Relaxed structures from a DFT study of the gas-phase protolysis HfF4 + H2O2 → Hf(OOH)F3 + HF

They can include metastable forms and fragments. Learned potentials proposed many of the starting structures.

A free molecule (3 F, 1 H, 1 Hf and 2 O atoms, singlet), relaxed in ωB97X-D3(BJ):
7
pbc="F F F"
Hf 0.08 0.585 0.371
F 1.699 0.416 1.372
F -0.19 2.445 0.029
F -1.468 -0.026 1.32
O 0.156 -0.169 -1.501
O 0.271 -1.385 -0.694
H -0.548 -1.866 -0.897

The reactants' complex (4 F, 2 H, 1 Hf and 2 O atoms, singlet), relaxed in ωB97X-D3(BJ):
9
pbc="F F F"
Hf 0.674 0.189 0.9
F 1.86 1.175 2.02
F -0.224 1.658 -0.014
F -0.424 -0.753 2.139
F 1.918 -0.899 -0.089
O -1.679 -0.126 -1.401
H -1.422 0.792 -1.171
O -0.607 -0.854 -0.813
H -0.097 -1.182 -1.571
